Calculated properties

Crystal & Case & Functional & Remark & Highest harmonic wavenumber of the defect's atoms, with the host held [cm-1] & Bader charge of that Cl [e] \\
\hline
Cl dopant at the O site of amorphous Ga-Zn-O with cation ratio Ga:Zn = 1:2 & charge -1, as a chloride ion, with two electrons trapped near it, with Cl bonded to Zn at 2.24 Å, Zn at 2.73 Å, Zn at 2.83 Å & DFT (r2SCAN) & a learned potential made the glass; the ion has left its site, so it's more like an interstitial near a neutral vacancy & 274 & -0.64 \\